| crystal | system | functional | remark | oxygen-17 quadrupolar coupling C_Q [MHz] |
|---|---|---|---|---|
| amorphous indium gallium oxide with an atomic In:Ga ratio of 3:1 | O atom (bonded to 4 In at 2.11 to 2.45 Å), pristine, quenched model 2 | LAK on r2SCAN geometries | such values missed their lab check; a learned potential made the glass | 2.36 |
| amorphous InGaZnO4 (a-InGaZnO4) | O atom (bonded to 1 In, 1 Ga and 1 Zn at 1.84 to 2.09 Å), pristine, quenched model 2 | HSE06 on r2SCAN geometries | such values missed their lab check; a learned potential made the glass | 4.20 |